Formula & Functional & Distance to the closest H atom at the energetically most favorable site [Å] & Elevation above the unadsorbed surface's outermost atom at the energetically lowest site [Å] & Bader charge at the most stable site [e] & abs(μ$_{spin}$) on the adatom (Hirshfeld, lowest site) [Bohr magnetons] \\
\hline
single Zr atom adsorbed on Ru(0001) with a monolayer of H in the fcc hollow sites & r2SCAN+rVV10 & 2.10 & 0.92 & 1.45 & 0.00 \\